First-principles data

Formula & Symmetry & Case & Theory & Remark & Result \\
\hline
NiAl5 & - & slab model of the (110) surface, ~8 Å thick, outermost Al replaced by Co & PBEsol+SOC & - & near-Fermi-level density of states (DOS, window half-width ≈ 0.2 eV) 1.080 states/eV per atom; maximum spin magnetic moment on a single atom 1.451 μ_B; largest single-atom μ_orb (magnitude) 0.155 μ_B \\
Nb8Au & I4/mmm, #139 & - & r²SCAN+SOC & - & near-Fermi-level density of states (DOS, window half-width ≈ 0.2 eV) 0.833 states/eV per atom \\
MnFePtNi3 & P4mm & (110) surface, 5.6 Å film & hybrid DFT (HSE06) & - & near-Fermi-level density of states (DOS, window half-width ≈ 0.2 eV) 0.273 states/eV per atom; spin polarization near EF -28.74 %; maximum spin magnetic moment on a single atom 4.237 μ_B \\
CoAl (11-20) surface & P3m1, #156 & 8.0 Å thin film & hybrid DFT (HSE06) & - & near-Fermi-level density of states (DOS, window half-width ≈ 0.2 eV) 0.228 states/eV per atom; spin polarization near EF 25.98 %; maximum spin magnetic moment on a single atom 2.053 μ_B \\
Y2PtAl (110) surface & P4/mmm, #123 & 7.5 Å thin film & DFT (r2SCAN) & - & near-Fermi-level density of states (DOS, window half-width ≈ 0.2 eV) 0.757 states/eV per atom \\
HfCuGe2 (100) surface & P4/nmm, #129 & 5.6 Å thin film & DFT (LDA) & - & near-Fermi-level density of states (DOS, window half-width ≈ 0.2 eV) 0.657 states/eV per atom \\
Ta2NbCo9 (0001) surface & R-3m, #166 & 12.3 Å thin film & DFT-PBEsol & - & near-Fermi-level density of states (DOS, window half-width ≈ 0.2 eV) 1.012 states/eV per atom; spin polarization near EF -25.22 %; maximum spin magnetic moment on a single atom 1.074 μ_B \\
HfTaSi & - & slab model of the (100) surface, roughly 11 angstroms thick, using the ordered phase's crystallographic axes & DFT (r2SCAN) & - & near-Fermi-level density of states (DOS, window half-width ≈ 0.2 eV) 0.655 states/eV per atom \\
VIr3 & P6_3/mmc, #194 & - & r²SCAN+SOC & - & near-Fermi-level density of states (DOS, window half-width ≈ 0.2 eV) 0.380 states/eV per atom \\
Hf6CuZn5 (001) surface & Immm, #71 & 6.9 Å thin film & rev-vdW-DF2 & - & near-Fermi-level density of states (DOS, window half-width ≈ 0.2 eV) 1.048 states/eV per atom \\
HfTi3As2P2 & P3m1, #156 & - & r²SCAN+rVV10+SOC & - & near-Fermi-level density of states (DOS, window half-width ≈ 0.2 eV) 0.336 states/eV per atom \\
YbAl2Ge2 & P-3m1, #164 & - & MGGAC & - & near-Fermi-level density of states (DOS, window half-width ≈ 0.2 eV) 0.048 states/eV per atom \\
PtAg3 (010) surface & C2/m, #12 & 7.1 Å thin film & hybrid DFT (HSE06) & - & near-Fermi-level density of states (DOS, window half-width ≈ 0.2 eV) 0.201 states/eV per atom \\
MoRuAl (110) surface & I4mm, #107 & 10.4 Å thin film & r²SCAN+SOC & - & near-Fermi-level density of states (DOS, window half-width ≈ 0.2 eV) 0.571 states/eV per atom \\
MgGa2 & I4/mmm, #139 & - & GAM & - & near-Fermi-level density of states (DOS, window half-width ≈ 0.2 eV) 0.373 states/eV per atom; average electron speed at the Fermi level 12.55 10⁵ m/s; Hill-averaged shear modulus GH 24.14 GPa; Hill-averaged Young's modulus 62.38 GPa; C11 78.28 GPa; C12 23.24 GPa \\
Au4InSnSb2 & I4/mmm, #139 & - & optB88-vdW & doubtful & near-Fermi-level density of states (DOS, window half-width ≈ 0.2 eV) 0.493 states/eV per atom \\
CaIrNiP2 & I-4m2 & (100) surface, 5.9 Å film & DFT (LDA) & - & near-Fermi-level density of states (DOS, window half-width ≈ 0.2 eV) 0.567 states/eV per atom \\
KNi2Sb2P2 & Immm, #71 & - & DFT-PBEsol & - & near-Fermi-level density of states (DOS, window half-width ≈ 0.2 eV) 0.416 states/eV per atom; Hill-averaged shear modulus GH 24.48 GPa; Hill-averaged Young's modulus 65.86 GPa; Hill-averaged Poisson ratio 0.345; longitudinal acoustic velocity (polycrystalline average) 4.568 km/s; S-wave velocity of the polycrystalline material 2.220 km/s \\
L12 Pt3Sn & Pm-3m & - & vdW-DF2 & - & near-Fermi-level density of states (DOS, window half-width ≈ 0.2 eV) 0.301 states/eV per atom; average electron speed at the Fermi level 3.048 10⁵ m/s \\
YPd2Ge2 & I4/mmm, #139 & - & r²SCAN+SOC & - & near-Fermi-level density of states (DOS, window half-width ≈ 0.2 eV) 0.480 states/eV per atom \\
Ta4W (100) surface & I4/m, #87 & 7.3 Å thin film & DFT (r2SCAN) & - & near-Fermi-level density of states (DOS, window half-width ≈ 0.2 eV) 0.886 states/eV per atom \\
ScW (001) surface & P4/nmm, #129 & 7.5 Å thin film & DFT-PBEsol & - & near-Fermi-level density of states (DOS, window half-width ≈ 0.2 eV) 0.797 states/eV per atom \\
Fe4Al3 & - & slab model of the (001) surface, ≈10-Å-thick layer, film plane {100} in the underlying cubic frame, outermost Al exchanged for Si & DFT (LDA) & - & near-Fermi-level density of states (DOS, window half-width ≈ 0.2 eV) 0.627 states/eV per atom; spin polarization near EF -22.42 %; maximum spin magnetic moment on a single atom 1.927 μ_B \\
AuAg & Imma & (001) surface, 12.1 Å film & MS-B86bl & - & near-Fermi-level density of states (DOS, window half-width ≈ 0.2 eV) 0.315 states/eV per atom \\
SmCo2B2 & I4/mmm, #139 & - & optB86b-vdW+U & - & near-Fermi-level density of states (DOS, window half-width ≈ 0.2 eV) 0.608 states/eV per atom; spin polarization near EF 43.95 %; maximum spin magnetic moment on a single atom 5.572 μ_B \\
CoPdP & P4/nmm, #129 & - & hybrid DFT (HSE06) & - & near-Fermi-level density of states (DOS, window half-width ≈ 0.2 eV) 0.171 states/eV per atom \\
PdFeTe2 & P-3m1 & (10-10) surface, 10.3 Å film & DFT-PBEsol & - & near-Fermi-level density of states (DOS, window half-width ≈ 0.2 eV) 1.100 states/eV per atom; spin polarization near EF -42.97 %; maximum spin magnetic moment on a single atom 2.035 μ_B \\
Ti4CuBi2 (101) surface & I4/mcm, #140 & 10.9 Å thin film & r²SCAN+SOC & - & near-Fermi-level density of states (DOS, window half-width ≈ 0.2 eV) 1.209 states/eV per atom \\
MnCoO4 & C2/m, #12 & - & rVV10 & doubtful & near-Fermi-level density of states (DOS, window half-width ≈ 0.2 eV) 0.442 states/eV per atom; spin polarization near EF 94.05 %; Hill-averaged shear modulus GH 43.96 GPa; Hill-averaged Young's modulus 111.2 GPa; maximum spin magnetic moment on a single atom 2.490 μ_B; Hill-averaged Poisson ratio 0.264 \\
Sc5RuAl4 & P4/mmm, #123 & - & DFT (r2SCAN) & - & near-Fermi-level density of states (DOS, window half-width ≈ 0.2 eV) 0.367 states/eV per atom \\
Ru2Pt3 (10-11) surface & R-3m, #166 & 4.7 Å thin film & hybrid DFT (HSE06) & - & near-Fermi-level density of states (DOS, window half-width ≈ 0.2 eV) 0.980 states/eV per atom \\
PdIn2 & - & slab model of the (111) surface, ~7 Å thick, outermost In replaced by Al & DFT (r2SCAN) & doubtful & near-Fermi-level density of states (DOS, window half-width ≈ 0.2 eV) 0.395 states/eV per atom \\